First-principles data

According to HSE06, the (210) surface of potassium auride oxide in Pm-3m (terminated by a half layer of KAu, with K$_{2}$O beneath, from the bulk band edges) has an ionization potential of 3.14 eV.
According to r2SCAN, the (010) surface of Mn$_{5}$Ge in Cmmm (Ge-terminated, with Mn beneath and, on the other side, terminated by 2 Mn, with 2 Mn and Mn beneath) has a mean surface energy of 1.58 J/m² and a mean tensile surface stress averaged over directions of -0.2 N/m.
According to r2SCAN+rVV10 with HSE06 band edges, the chlorine vacancy in CsSbH$_{2}$Cl$_{8}$ in P-1 (Wyckoff position 2i (0.45, 0.22, 0.11)) has a unpaired electrons (charge +1) of 0.00, a unpaired electrons (charge 0) of 1 and a unpaired electrons (charge -1) of 0.00.
At the r2SCAN+rVV10 with HSE06 band edges level, a nitrogen atom occupying a sulfur lattice site in tungsten disulfide in P-6m2 (2h site at (1/3, 2/3, 0.08)) (remark: further charges may be stable) shows a unpaired electrons (charge 0) of 1 and a unpaired electrons (charge -1) of 0.00.
According to r2SCAN+rVV10, the (110) surface of C$_{12}$H$_{16}$AgBF$_{4}$N$_{4}$O$_{2}$ in P-4 (F-terminated, with HF, AgB, F (out of HF) and N beneath and, on the other side, terminated by H (out of HF), with N, C, CH and H$_{2}$N beneath) has a mean surface energy of 0.31 J/m², an empty surface states below conduction bottom of 1.03 eV and a mean tensile surface stress averaged over directions of -0.1 N/m.
At the HSE06 level, an yttrium atom occupying an aluminum lattice site complexed with a titanium atom occupying an aluminum lattice site in α-aluminum oxide in R-3c shows a net spin moment (charge +2) of 1 μB, a net spin moment (charge +1) of 0 μB, a net spin moment (charge 0) of 1 μB, a net spin moment (charge -1) of 2 μB and a net spin moment (charge -2) of 3 μB.
At the r2SCAN+rVV10 with HSE06 band edges level, a phosphorus atom occupying a sulfur lattice site in Ag$_{3}$NbS$_{4}$ in P-43m (growth conditions giving the lowest defect formation energy) shows a formation energy with Fermi level at valence band top (charge 0) of 2.72 eV and a formation energy with Fermi level at valence band top (charge -1) of 3.73 eV.
According to r2SCAN+rVV10 with HSE06 band edges, a native iodine interstitial in thorium nitride iodide in P4/nmm has a zero phonon line (hole capture at charge -1) of 2.12 eV, a relaxation energy (hole capture at charge -1) of 0.98 eV, an emission peak if radiative (hole capture at charge -1) of 1.14 eV and an emission width at 300 K (hole capture at charge -1) of 0.54 eV.
According to r2SCAN, the (100) surface of calcium in Im-3m (Ca-terminated, with Ca beneath) has a surface energy of 0.50 J/m2.
According to DD-RSH-CAM, Sn on Sb's site in Sb2S3 in C2/m (site 4i at 0.25 0 0.68) (remark: further charges may be stable) has a transition level above valence band (+1/-1) of 0.55 eV and a transition level below conduction band (+1/-1) of 1.29 eV.
According to HSE06, an aluminum atom occupying a tin lattice site in Mg$_{2}$SnSiP$_{4}$ in I-4 (remark: further charges may be stable) has a transition level above valence band (0/-1) of 0.19 eV and a transition level below conduction band (0/-1) of 2.16 eV.
According to r2SCAN, a random alloy of Pt0.75Pd0.25S in P42/m has a mean nearest neighbour distances (Pt–S) of 2.34 Å and a mean nearest neighbour distances (Pd–S) of 2.35 Å.
According to r2SCAN+rVV10 with HSE06 band edges, a native sodium interstitial in NaBr·2H$_{2}$O in P2$_{1}$/c (growth conditions giving the lowest defect formation energy) (remark: further charges may be stable) has a formation energy with Fermi level in mid gap of 0.74 eV.
According to HSE06, a lanthanum atom occupying a strontium lattice site in Sr$_{4}$AlNbO$_{8}$ in P2$_{1}$/c (reduced coordinates (0.21, 0.22, 0.55), position 4e) (remark: further charges may be stable) has a transition level above valence band (+1/0) of 4.10 eV and a transition level below conduction band (+1/0) of 0.50 eV.
According to HSE06, the (100) surface of Al(OH)$_{2}$Br·2H$_{2}$O in C2/c (terminated by a half layer of H, with a half layer of H and O beneath, from the bulk band edges) has an ionization potential of 7.05 eV.
At the r2SCAN+rVV10 level, electron self-trapping in monoclinic indium monoselenide in C2/m (remark: no self-trapped carrier was found) shows a trapping energy of 0.00 eV.
At the r2SCAN with HSE06 band edges level, Ca vacancy in CaBi6V4O20 in P-1 (in the growth that favours it most) shows a formation energy with Fermi level at valence band top (charge +4) of 1.52 eV, a formation energy with Fermi level at valence band top (charge +2) of 2.21 eV and a formation energy with Fermi level at valence band top (charge -2) of 4.78 eV.
According to HSE06, the (010) surface of La$_{3}$InS$_{6}$ in P2$_{1}$2$_{1}$2 (terminated by a half layer of In, with S beneath, from the bulk band edges) has an electron affinity of 4.79 eV.
At the r2SCAN with HSE06 band edges level, a cobalt atom occupying a gallium lattice site in wurtzite gallium nitride in P6$_{3}$mc shows a transition level above valence band (+2/+1) of 0.38 eV, a transition level below conduction band (+2/+1) of 2.81 eV, a transition level above valence band (+1/0) of 0.69 eV, a transition level above valence band (0/-1) of 1.80 eV and a transition level below conduction band (0/-1) of 1.40 eV.
At the r2SCAN with HSE06 band edges level, Co on Zn's site in ZnPtF6 in R-3 (remark: further charges may be stable) shows a zero phonon line (electron capture at charge +1) of 3.07 eV, a relaxation energy (electron capture at charge +1) of 0.39 eV, a mean phonon energy (electron capture at charge +1) of 63 meV, a lower bound on the Huang Rhys factor (electron capture at charge +1) of 6.1, a classical barrier to nonradiative capture (electron capture at charge +1) of 4.62 eV and an emission peak if radiative (electron capture at charge +1) of 2.68 eV.
At the HSE06 level, the (110) surface of Cd$_{3}$ZnTe$_{4}$ in P-43m (CdZnTe$_{2}$-terminated, with Te beneath, from the bulk band edges) shows an electron affinity of 4.05 eV.
At the r2SCAN with HSE06 band edges level, an aluminum atom occupying a tin lattice site in kesterite CZTSe in I-4 (growth conditions giving the lowest defect formation energy) shows a formation energy with Fermi level in mid gap of 0.30 eV.
At the r2SCAN with HSE06 band edges level, O vacancy in CoBO3 in R-3c shows a transition level above valence band (+2/+1) of 0.36 eV, a transition level below conduction band (+2/+1) of 2.90 eV, a transition level above valence band (+1/0) of 2.35 eV, a transition level below conduction band (+1/0) of 0.91 eV, a transition level above valence band (0/-1) of 2.37 eV and a transition level below conduction band (0/-1) of 0.90 eV.
At the r2SCAN level, the (10-10) surface of hexagonal close-packed rhenium (Re-terminated, with Re beneath) shows a surface energy of 3.11 J/m2.
According to r2SCAN, the (010) surface of BaNi2Ge in Pmmn (ending in Ni over BaGe) has an outer atoms move out from slab middle (Ni) of -0.28 Å.
At the HSE06 level, a nitrogen atom occupying an oxygen lattice site in BaMo$_{4}$O$_{8}$(PO$_{4}$)$_{2}$ in I-42m (Wyckoff position 8i (0.13, 0.13, 0.59)) shows a transition level above valence band (+1/0) of 0.76 eV, a transition level below conduction band (+1/0) of 2.45 eV, a transition level above valence band (0/-1) of 1.73 eV and a transition level below conduction band (0/-1) of 1.48 eV.
At the r2SCAN+rVV10 with HSE06 band edges level, Zr on Y's site in BaYAgTe3 in Cmcm (in the growth that favours it most) (remark: further charges may be stable) shows a formation energy with Fermi level at valence band top (charge +1) of -0.17 eV, a formation energy with Fermi level at valence band top (charge 0) of 0.68 eV and a formation energy with Fermi level at valence band top (charge -1) of 2.22 eV.
According to r2SCAN+rVV10 with HSE06 band edges, a calcium atom occupying a boron lattice site in h-boron nitride in P6$_{3}$/mmc has a zero phonon line (electron capture at charge 0) of 3.02 eV, a relaxation energy (electron capture at charge 0) of 0.55 eV, an emission peak if radiative (electron capture at charge 0) of 2.47 eV and an emission width at 300 K (electron capture at charge 0) of 0.60 eV.
At the r2SCAN+U+rVV10 level, the (10-11) surface of CdI2-type cobalt bromide (terminated by a half layer of Co, with Br beneath, from the bulk band edges) shows an ionization potential of 7.53 eV.
At the r2SCAN with HSE06 band edges level, arsenic at a substitutional site in diamond-cubic germanium (growth conditions giving the lowest defect formation energy) (remark: further charges may be stable) shows a formation energy with Fermi level at valence band top (charge +1) of 0.22 eV, a formation energy with Fermi level at valence band top (charge 0) of 0.98 eV and a formation energy with Fermi level at valence band top (charge -1) of 2.29 eV.
According to r2SCAN, a random solid solution of Ir$_{0.5}$Co$_{0.5}$Al in Pm-3m has a volume of 12.6 Å³/atom.
According to HSE06, the oxygen vacancy in magnesium aluminate spinel (remark: further charges may be stable) has an emission width at 300 K (electron capture at charge +2) of 0.82 eV.